DFT results

Formula; Symmetry; System; Method; Computed lowest direct band-gap energy E_dir [eV]
Cd6SSe5; R3; -; BLYP; 0.633
cubic perovskite strontium zirconium trioxide; -; -; HSE; 5.249
Li₂NbBiO₆; R-3, no. 148; biaxially strained by -1% in the (11-20) plane; GGA-PBE; 1.832
HfTi₂GeO₈; Pm, no. 6; -; r2SCAN+rVV10; 3.932